Calculations on the reaction HCl(g) → HCl(surface, split or whole) on initially bare Si(111)-(2×2) adatom–rest-atom surface after adsorption of 0.7 HCl per nm² (simulation cell with a 1.53 nm² cross-section parallel to the surface) with r2SCAN+rVV10 (remark: this method missed its lab check on metals; a rebuilt layer, which a real surface needn't reach) yield a cumulative average reaction energy up to this coverage, starting from zero of -3.07 eV.
With r2SCAN+rVV10, we obtain for the reaction H(surface) + HBr(g) → Br(surface) + H2(g) on Ge(100)-(2×1), with one H on each dimer atom, after replacing 6.3 H per nm² by Br (1.28 nm² cell) (remark: this method missed its lab check on metals) a cumulative average reaction energy up to this coverage, starting from zero of -0.81 eV and a mean ΔE_rxn from 4.7 nm⁻² up to this coverage of -0.73 eV.